Simulation summary

1. lead diselenide (I4/mcm): PBEsol (remark: without LO-TO splitting) highest optical phonon frequency at Γ 259 1/cm
2. ordered Ta₀.₅Nb₀.₅Co₃ (Fm3̄m): PBEsol formation energy per atom -0.24 eV atom⁻¹
3. zinc-blende cadmium(II) selenide (F4̄3m), biaxially strained by -3% in the (110) plane: B3PW91 softest optical mode frequency at q = 0 (negative if unstable) 168.5 1/cm
4. SnSi4C5 (I-4m2): r2SCAN softest optical mode frequency at q = 0 (negative if unstable) 145.3 1/cm, orientation-averaged phonon thermal conductivity at 300 K 157.6 W/m·K, lattice thermal conductivity κ_⊥ (normal to c) at 300 K 195.8 W/m·K, directionally averaged lattice thermal conductivity at 300 K without isotope scattering 193.8 W/m·K
5. lutetium sesquiselenide (R3̄c): r2SCAN unit-cell edge length a 7.005 Å, c-axis lattice parameter 19.08 Å, ρ 7.210 g/cm^3, mean nearest-neighbour (NN) spacing 2.772 Å, minimum distance from Lu to any other atom 2.772 Å
6. LaNi2As2 (I4/mmm), -1.5% biaxial strain in the (001) plane: PBEsol (remark: without LO-TO splitting) highest optical phonon frequency at Γ 254 1/cm
7. Pb₃Zn₂Te₅ (R3m): HISS+SOC calculated minimum direct band gap 0.953 eV
8. HfZr₃V₄Sn₄ (Amm2): AM05 (remark: doubtful: it includes the strain energy of another functional's geometry) formation energy per atom -0.29 eV atom⁻¹